Crystal  Symmetry  Case  Functional  Remark  Result
cluster of 5 Mg atoms on adsorbate-free Si(100) in the p(2×2) buckled-dimer reconstruction  -  lowest total energy among the structures sampled, no cluster-surface reaction  rev-vdW-DF2  the same calculation in r2SCAN+rVV10 missed its lab check; an atom lies within the surface; a cluster changed between flat and heaped in this method  energy per metal atom referenced to the bulk phase of the metal -0.34 eV; E_bind per atom, free-atom reference (positive = stable) 1.72 eV; dissociation energy into adsorbed 3-atom and 2-atom clusters 0.63 eV
beta-Ga2O3  C2/m  (Li_Ga + Si_Ga) complex, charge +1, spin 1, on the Ga site with 4 O at a mean 1.84 Å and the Ga site with 4 O at a mean 1.84 Å, about C1 symmetry, nucleus: Ga with 6 O at 1.91 to 2.09 Å, 2.0 Å from the atom with the most spin  HSE06  the isotropic part lacks core polarization  isotropic hf interaction constant a of ⁶⁹Ga -37.6 MHz; axial hyperfine coupling constant b of ⁶⁹Ga (with A∥ = a + 2b) -0.34 MHz
decomposition step of surface-bound cyclic C(CH3)CH(O)CHCCH to cyclic C(CH3)CCCHCH(O) plus adsorbed H on Ir(100)  -  -  rev-vdW-DF2  not checked against measurements  energy change of the surface reaction, each species adsorbed on its own -0.09 eV
the reaction SiH2I2* → SiH2I* + I* on Si-terminated tetragonal MoSi2(112) precovered with 14.5 F per nm²  -  1.24 nm² cell  RPBE//rev-vdW-DF2  not checked against measurements; the surface itself rearranges; an adsorbed state may be short-lived; the layer rearranges into a higher form than its reference, and a lower one may exist; the layer has a lower arrangement that the search missed; may include a further rebuilding of the surface  energy change of the surface reaction, each species adsorbed on its own 1.50 eV
bare GaAs(110)  -  Cl atom (bonded to B; Cl-B 1.90 Å; one of 2 alike) of intact adsorbed BCl3, coverage 0.74 per nm²  r²SCAN+rVV10  -  vertical position with respect to the top non-H surface atom prior to adsorption 1.3 Å
reaction O2* → 2 O* on Ru(10-15) precovered with 1.2 dmpd per nm²  -  1.69 nm² cell, dmpd: 2,4-dimethylpentadienyl  harmonic transition-state theory on RPBE//rev-vdW-DF2  -  log10 kb (s⁻¹ per site, unit coverages) at 300 °C -16.5
C-doped Σ13 (431)[-111] symmetric tilt grain boundary of bcc W  -  interstitial, 3.91 solute atoms/nm²  r2SCAN  the solute changed the boundary's structure  smallest distance between an carbon atom and any tungsten atom 2.19 Å; minimum C-C distance 2.74 Å; Bader charge of the C solute -1.47 e; solute-induced expansion normal to the boundary (relative to the clean boundary) 0.03 Å
a-In–Ga–Zn–O with cation ratio In:Ga:Zn = 3:2:1  -  O atom (bonded to 3 In and 1 Ga; 3.08 Å from the defect) at an O vacancy with one H 2.3 Å away (charge -1; as H on metal; the missing O was bonded to 2 In and 2 Ga; the metals nearest to the vacant site are In at 1.8 Å, Ga at 2.2 Å, In at 2.4 Å, Ga at 2.4 Å and In at 2.8 Å)  LAK on r²SCAN geometries  such values missed their lab check; a learned potential made the glass; metals trap two of the electrons, and in HSE06 such forms are almost never as stable as charge +1  ¹⁷O QCC (C_Q) 1.97 MHz
amorphous InGaZnO4 of low density (5.24 g/cm³)  -  In atom (with a share of the trapped electrons; neighbours O at 2.09, 2.19, 2.21 and 2.57 Å; nearest metal In at 2.74 Å; 1.56 Å from the defect) at an O vacancy with one H 3.9 Å away (charge -1; as H on metal; the missing O was bonded to 2 In and 1 Ga; the metals nearest to the vacant site are In at 1.6 Å, In at 2.0 Å, In at 2.9 Å, In at 3.5 Å and Ga at 3.5 Å)  r²SCAN ΔSCF  not checked against measurements; a learned potential made the glass; metals trap two of the electrons, and in HSE06 such forms are almost never as stable as charge +1; without the cell's charged background, about 0.2 eV higher per unit of positive charge  In 3d core-level binding energy shift relative to the In average in the defect-free film -0.24 eV
ordered Hf0.5Zr0.5O2  Pc  (Al_Zr + H_i) complex, net spin moment: 1 μB for charge -1, 0 μB for charge -2, metastable defect configuration for charge -2  HISS  one charge is never the lowest (negative U); the host also self-traps holes; such values missed their lab check  vertical emission energy for recombination of a valence band hole with the defect in charge state -2 5.26 eV
first-order saddle point on the gas-phase protolysis pathway from TaHF4 + H2 to TaH2F3 + HF  -  singlet pathway  ωB97X-D3(BJ)  -  distance between the Ta and F atoms of the bond being broken 2.24 Å; Mayer bond order of the breaking Ta–F bond 0.37; length of the breaking H–H bond 1.19 Å; Mayer bond order (MBO) of the H–H bond being broken 0.25; Ta···H separation in the nascent bond 1.88 Å; Mayer bond index for the forming Ta-H bond 0.69
α-quartz SiO2(0001) slab with 9.7 F per nm², in which 1.4 O per nm² had each been exchanged for 2 F  -  removal of one surface atom as SiF4(g), 1.44 nm^2 surface supercell  rev-vdW-DF2//r²SCAN+rVV10  not checked against measurements; an upper bound  minimum removal energy over the sites sampled, any ligands coming from the surface 1.69 eV
amorphous Ga-Zn oxide (Ga:Zn = 1:1)  -  O atom (neighbours Ga at 1.89 Å (which has 3 O), Zn at 1.92 Å (4 O), Zn at 2.05 Å (4 O), Ga at 2.29 Å (5 O); 2.84 Å from the defect) at an O vacancy holding one H (charge 0; as H on metal; the missing O was bonded to 3 Ga; nearest metals Ga at 1.9 Å, Ga at 2.0 Å, Ga at 2.4 Å, Zn at 2.9 Å and Zn at 3.4 Å)  r2SCAN  not checked against measurements; a learned potential made the glass; it may ionize in a larger cell; this form is never the stable one in HSE06  one-third of the trace of the ¹⁷O hyperfine tensor -47.8 MHz; ¹⁷O HFC tensor principal value of least magnitude -40.7 MHz; intermediate-magnitude principal value of the ¹⁷O hyperfine tensor -40.9 MHz; oxygen-17 principal hyperfine parameter A of largest magnitude -61.7 MHz
Si–N acid hydrolysis with H3O⁺(aq) at SiF2-NH in cyclo-SiF2NH(SiH2NH)3 (Si3N4 cluster model)  -  associative pathway, 3 additional explicit waters, etchant concentration 1 mol/L  ωB97M-V/SMD//B3LYP-D4  this method missed its lab check; in ωB97M-V/SMD it lies below a neighboring minimum, so is no barrier from that side  relative free energy of the second transition structure (H transfer) at 25 °C, with the sum of the isolated reactants set to zero 18.4 kJ/mol
amorphous Si3N4 with surface concentrations [F] = 4.3 nm⁻² and [NH] = 4.3 nm⁻²  -  etch step (*N)2SiF2 + ClF3(g) → (*N)SiF3 + *N(ClF2) (ClF3 breaking the Si-N back bond; once the site has reacted with 1 HF), reacting Si: initial d(Si-F) = 1.58, 1.58 Å, d(Si-N) = 1.72, 1.74 Å, 1.72 Å bond broken, 1.16 nm² supercell  r²SCAN+rVV10  one patch of a glass that a learned potential made; one site of one small amorphous model; the surface is metastable, as it has a lower form; so low a frequency is only rough  lower bound on the wavenumber of the unstable (imaginary) mode at the TS 144 cm-1
the gas-phase oxidative addition Pt(PF3)3 + HI → PtHI(PF3)3  -  -  ωB97X-D3(BJ)  the path may end in a higher isomer of the product  Hirshfeld charge at the Pt center of the product 0.09 e
reconstructed bare monoclinic HfO2(001) with O then replaced by 2 F at 2.8 per nm²  -  recoil ejection of HfF from the surface, outward-normal kick to the whole HfF group incl. shared ligands, 4 Hf-O, 1 Hf-F and 1 F-Hf bonds to the surface, Hf 1.21 Å below the highest atom, 1.06 nm² cell, 0 K  r²SCAN molecular dynamics  not checked against measurements; may be off, as the trajectory didn't conserve energy well; the threshold for a recoil of one of its atoms alone could be quite different  recoil energy threshold for removal of Hf as HfF2O 20.7 eV
(110) CuCl  -  reaction Cu(N2H4)2* + Cl* → Cu vacancy + CuCl(N2H4)2(g) at a top Cu atom (originally bonded to 3 Cl), 1.60 nm^2 surface supercell  rev-vdW-DF2//r²SCAN+rVV10  not checked against measurements; the whole slab distorted, so it may not be the real surface  energy to desorb the etch product 2.31 eV
amorphous Zn2SiO4  -  reaction Si-O + CH3OH → Si-OCH3 + H-O of one molecule with one Si-O bond, at one 1.62 Å bond picked as typical, with the attacked Si bonded to 4 O, and the leaving O to 1 Si and 2 Zn at angles of 120° and 141° to the bond  r²SCAN+rVV10  this method missed its lab check on reaction energies; a learned potential made the glass; other bonds change too; the search is unsure in glasses with a metal  Gibbs free energy of reaction at 25 °C with each gas at 1 bar 2.25 eV; Gibbs free energy of reaction at 400 °C with each gas at 1 bar 3.04 eV; Gibbs free energy of reaction at 900 °C with each gas at 1 bar 4.04 eV
homogeneous gas-phase protolytic reaction between Sn(CH3)3I and HI producing Sn(CH3)2I2 and CH4  -  -  ωB97M-V//ωB97X-D3(BJ)  -  reaction enthalpy ΔHr (298 K) -126.5 kJ/mol; ΔrG(100 °C, 1 bar) -122.4 kJ/mol; ΔrG(200 °C, 1 bar) -121.0 kJ/mol; ΔrG(300 °C, 1 bar) -119.3 kJ/mol; ΔrG(400 °C, 1 bar) -117.4 kJ/mol
gas-phase silylation TaH3Cp2 + SiH4 → TaH3(SiH3)Cp + CpH  -  -  r²SCAN-D4//ωB97X-D3(BJ)  not checked against measurements  reaction enthalpy ΔHr (298 K) 260.8 kJ/mol
reaction Ni(Me-amd)2* → Ni(Me-amd)* + Me-amd* on Al/Ni-terminated NiAl(110) precovered with 7.3 CH3 per nm²  -  1.64 nm² cell, Me-amd: N,N'-dimethylacetamidinate  RPBE//rev-vdW-DF2  any barrier to entering the layer is left out; the top lies below the separated reactants or products  transition-state energy referenced to the vapor-phase reactant 2.38 eV
monoclinic ZrO2  -  (Ga_Zr + Hf_Zr) complex, charge 0, spin 1/2, about C1 symmetry, nucleus: O with 3 Zr at 2.05 to 2.21 Å, 2.72 Å from the atom with the most spin  PBEsol on HSE06 geometries  a lower, rearranged state exists  isotropic hyperfine parameter a for ¹⁷O -7.41 MHz; anisotropic ¹⁷O hyperfine coupling constant b (A∥ = a + 2b) -13.0 MHz; N↑ − N↓ in the atom's Voronoi cell 0.083 electrons
ZrCp(NMe2)3 adsorbed on Ge(100)-(2×1), with one OH and one H on each dimer, and every OH on the same side of the row  -  undissociated, 0.78 molecules/nm²  HSE06-D3//r²SCAN+rVV10  not checked against measurements; at best metastable, as a reacted form is lower in r2SCAN+rVV10  binding energy to the surface (negative if bound) -1.09 eV
reaction Y(NCO)3(g) → Y(NCO)2(g) + NCO(g)  -  -  ωB97M-V//ωB97X-D3(BJ)  not checked against measurements  bond strength (BDE, 0 K) 5.32 eV
reaction intermediate for In–N bond cleavage by F⁻ in InF2(H2O)-NHIn(OH)2(H2O) (InN cluster model) in aqueous solution  -  3 further explicit waters, etchant at 1 mol/L, a path on which the metal first binds the new group; at this point: with the bond whole and a new group other than water on the metal  ωB97M-V/SMD//B3LYP-D4  -  Wiberg bond index of the In–N bond to the leaving group 0.43; net atomic charge of the indium centre from intrinsic atomic orbitals 1.60 e; net atomic charge of the leaving N from IAO population analysis -1.01 e
hydroxyl-covered (0001) face of alpha-Al2O3 bearing 15.3 bridged OH groups per square nanometre  -  Nb atom (bonded to 5 O, and to O of the surface) of intact adsorbed Nb(OEt)5, surface coverage 0.73 nm⁻²  r²SCAN+rVV10  -  shortest Nb-O bond distance 1.92 Å; Nb-O bond length (max) 1.98 Å; r(Nb_ads–O_surf) 2.23 Å; vertical position with respect to the top non-H surface atom prior to adsorption 2.5 Å
the reaction SiCl3F* → SiCl2F* + Cl* on Ni/Si-terminated NiSi(010) (axes b < a < c)  -  -  harmonic transition-state theory on optB88-vdW//rev-vdW-DF2  the same calculation in rev-vdW-DF2 missed its lab check on barriers  log10 of the forward rate coefficient in s⁻¹ at 200 °C 5.3; log10 of the forward rate coefficient in s⁻¹ at 300 °C 6.5; log10 of the forward rate coefficient in s⁻¹ at 400 °C 7.4; log10 kb (s⁻¹ per site, unit coverages) at 300 °C -2.9; common logarithm of the reaction probability per molecule striking the surface from the gas at 300 °C -5.7
HF-containing peracetic acid (aq) oxidation of the Si-Ge bond of Si(GeH3)3-GeH3 (SiGe cluster model)  -  concerted oxidation pathway, 3 extra explicit waters, 1 mol L⁻¹ pre-associated etchant  ωB97M-V/SMD//B3LYP-D4  this method missed its lab check  electronic energy of the pre-reaction complex with respect to the separated reactants -32.9 kJ/mol; electronic energy of the transition state relative to the separated reactants (Si-O forms, Ge-O forms, Si-Ge breaks, O-O breaks and 3 H transfers) 74.9 kJ/mol; product complex (PC) electronic energy relative to infinitely separated reactants -446.9 kJ/mol
a-InZnO (In:Zn = 2:1)  -  hydroxyl's O at interstitial H (charge +1)  LAK ΔSCF on r²SCAN geometries  a learned potential made the glass; without the cell's charged background, about 0.2 eV higher per unit of positive charge; some sites aren't minima in HSE06; some sites include a lasting rearrangement of the glass  relative O 1s binding energy (O mean in the defect-free film set to zero), mean across the 3 sites with 1 In + 1 Zn coordination 1.56 eV; relative O 1s binding energy (O mean in the defect-free film set to zero), mean across the 4 sites with 1 In + 2 Zn coordination 1.84 eV
a-InZnO (In:Zn = 1:5)  -  O atom (neighbours Zn at 1.94 Å (which has 4 O), Zn at 2.02 Å (4 O), In at 2.11 Å (5 O), In at 2.31 Å (5 O); 2.4 Å from the defect) at an O vacancy (charge +2; the missing O was bonded to 2 In and 2 Zn; nearest metals Zn at 2.3 Å, Zn at 2.4 Å, In at 2.4 Å, In at 2.7 Å and Zn at 2.9 Å)  HSE06 on r²SCAN geometries  such values missed their lab check; a learned potential made the glass  ¹⁷O QCC (C_Q) -1.68 MHz; EFG tensor asymmetry 0.31
short-circuited metal-insulator-metal stack (metal: Nb(111), insulator: wurtzite AlN(0001))  -  8 cation planes thick, bcc Nb strained to fit the film, abrupt single-domain model, planes counted from the interface that the polarization points away from  r²SCAN+rVV10  not checked against measurements; an electrode reconstructed  average cation Bader charge in cation layer 1 2.38 e; average cation Bader charge in cation layer 2 2.40 e; average cation Bader charge in cation layer 3 2.40 e; average cation Bader charge in cation layer 4 2.40 e; average cation Bader charge in cation layer 5 2.40 e; average cation Bader charge in cation layer 6 2.40 e